First-principles data

When a free-standing (110) film of 9 cation layers cut from rock salt (Fm-3m) MgO (bare) is calculated with r2SCAN+rVV10 (remark: not checked against measurements), the tensile surface stress along the 2.96 Å in-plane lattice vector (compression negative) is -4.75 N/m, the surface stress perpendicular to the 2.96 Å cell edge (tensile positive) is 6.95 N/m and the surface shear stress magnitude along the 2.96 Å cell vector is 0.00 N/m.